With r²SCAN+rVV10, we obtain for a surface Si atom (bonded to Cl and 3 Si; 3.2 Å below the adsorbate-free surface's top heavy atom) beside intact adsorbed RuO4 on chlorine-passivated Si(100)-2×1 surface with a single Cl on every dimer atom (adsorption density 0.85 nm⁻²) (remark: at best metastable, as a reacted form is lower; a bond of the surface opens) a d(Si–Cl) of 2.11 angstrom, a Si-Si bond length (min) of 2.33 angstrom and a d_max(Si–Si) of 2.37 angstrom.